Compound  Symmetry  Functional  Result
Cu7ZnAl4  P-1  r2SCAN  unscreened Drude plasma energy 7.05 eV; lowest bare plasma energy over all polarisations 6.63 eV; lowest-energy plasmon 15.39 eV; Q<sub>LSP</sub> (−ε′/ε″) at 633 nm 0.32; solar energy absorption of an opaque layer 30 %; T<sub>vis</sub> of a 10 nm film 19 %
LaNi<sub>4</sub>Zn  F-43m, No. 216  r2SCAN  unscreened Drude plasma energy 2.96 eV; lowest-energy plasmon 12.62 eV; Q<sub>LSP</sub> (−ε′/ε″) at 633 nm 0.33; solar energy absorption of an opaque layer 40 %; T<sub>vis</sub> of a 10 nm film 25 %; average interband ε₂ between 800 and 2500 nm 45
Sr<sub>2</sub>Mg<sub>3</sub>AlSn<sub>4</sub>  P-4m2, No. 115  r2SCAN  unscreened Drude plasma energy 4.43 eV; lowest bare plasma energy over all polarisations 0.40 eV; lowest-energy plasmon 11.84 eV; solar energy absorption of an opaque layer 44 %; T<sub>vis</sub> of a 10 nm film 20 %; width of the energy range where the principal components of Re ε differ in sign 0.88 eV
SrAgSb<sub>2</sub>  Pnma, No. 62  r2SCAN+rVV10  unscreened Drude plasma energy 2.96 eV; lowest bare plasma energy over all polarisations 2.36 eV; lowest-energy plasmon 12.66 eV; solar energy absorption of an opaque layer 52 %; T<sub>vis</sub> of a 10 nm film 40 %; width of the energy range where the principal components of Re ε differ in sign 0.00 eV
Mg<sub>2</sub>Cu<sub>3</sub>  Cmce, No. 64  r2SCAN  unscreened Drude plasma energy 6.82 eV; lowest bare plasma energy over all polarisations 5.80 eV; lowest-energy plasmon 11.05 eV; Q<sub>LSP</sub> (−ε′/ε″) at 633 nm 2.4; solar energy absorption of an opaque layer 19 %; T<sub>vis</sub> of a 10 nm film 39 %
La2B3Br  P-6m2  r2SCAN  unscreened Drude plasma energy 1.71 eV; lowest bare plasma energy over all polarisations 1.44 eV; lowest-energy plasmon 11.18 eV; solar energy absorption of an opaque layer 58 %; T<sub>vis</sub> of a 10 nm film 39 %; width of the energy range where the principal components of Re ε differ in sign 0.00 eV
WMo<sub>5</sub>  C2/m, No. 12  r2SCAN  unscreened Drude plasma energy 8.10 eV; lowest-energy plasmon 11.08 eV; solar energy absorption of an opaque layer 34 %; T<sub>vis</sub> of a 10 nm film 14 %; width of the energy range where the principal components of Re ε differ in sign 0.00 eV; average interband ε₂ between 800 and 2500 nm 19
Pd<sub>8</sub>Bi<sub>2</sub>Se  Immm, No. 71  r2SCAN  unscreened Drude plasma energy 3.68 eV; lowest bare plasma energy over all polarisations 2.54 eV; Q<sub>LSP</sub> (−ε′/ε″) at 633 nm 0.28; solar energy absorption of an opaque layer 41 %; T<sub>vis</sub> of a 10 nm film 29 %; width of the energy range where the principal components of Re ε differ in sign 0.00 eV
Ba3Pd2Sn4  C2/m  r2SCAN  unscreened Drude plasma energy 2.93 eV; lowest bare plasma energy over all polarisations 0.99 eV; lowest-energy plasmon 10.49 eV; solar energy absorption of an opaque layer 53 %; T<sub>vis</sub> of a 10 nm film 44 %; width of the energy range where the principal components of Re ε differ in sign 0.14 eV
Rh<sub>5</sub>Ga<sub>4</sub>Ge  P4/mmm, No. 123  r2SCAN  unscreened Drude plasma energy 4.61 eV; lowest bare plasma energy over all polarisations 4.39 eV; lowest-energy plasmon 19.85 eV; solar energy absorption of an opaque layer 44 %; T<sub>vis</sub> of a 10 nm film 28 %; width of the energy range where the principal components of Re ε differ in sign 0.00 eV
ScTi<sub>2</sub>Pd<sub>8</sub>  C2/m, No. 12  r2SCAN  unscreened Drude plasma energy 2.78 eV; lowest bare plasma energy over all polarisations 2.39 eV; lowest-energy plasmon 9.54 eV; solar energy absorption of an opaque layer 43 %; T<sub>vis</sub> of a 10 nm film 18 %; width of the energy range where the principal components of Re ε differ in sign 0.00 eV
ScMgCu<sub>4</sub>  F-43m, No. 216  r2SCAN  unscreened Drude plasma energy 4.75 eV; lowest-energy plasmon 12.15 eV; Q<sub>LSP</sub> (−ε′/ε″) at 633 nm 0.60; solar energy absorption of an opaque layer 31 %; T<sub>vis</sub> of a 10 nm film 29 %; average interband ε₂ between 800 and 2500 nm 52
YPtCuGa<sub>2</sub>  P4/nmm, No. 129  r2SCAN  unscreened Drude plasma energy 5.43 eV; lowest bare plasma energy over all polarisations 4.15 eV; lowest-energy plasmon 14.26 eV; Q<sub>LSP</sub> (−ε′/ε″) at 633 nm 0.73; solar energy absorption of an opaque layer 33 %; T<sub>vis</sub> of a 10 nm film 37 %
DyPt₂Si₂  P4/nmm, no. 129  r2SCAN  unscreened Drude plasma energy 5.09 eV; lowest bare plasma energy over all polarisations 4.04 eV; lowest-energy plasmon 18.74 eV; Q<sub>LSP</sub> (−ε′/ε″) at 633 nm 0.22; solar energy absorption of an opaque layer 44 %; T<sub>vis</sub> of a 10 nm film 40 %
Er<sub>4</sub>Ir<sub>7</sub>Ge<sub>6</sub>  Im-3m, No. 229  r2SCAN  unscreened Drude plasma energy 2.58 eV; lowest-energy plasmon 17.78 eV; solar energy absorption of an opaque layer 54 %; T<sub>vis</sub> of a 10 nm film 19 %; average interband ε₂ between 800 and 2500 nm 11
SrRh2P2  I4/mmm  r2SCAN  unscreened Drude plasma energy 4.32 eV; lowest bare plasma energy over all polarisations 3.98 eV; lowest-energy plasmon 17.27 eV; solar energy absorption of an opaque layer 50 %; T<sub>vis</sub> of a 10 nm film 41 %; width of the energy range where the principal components of Re ε differ in sign 0.00 eV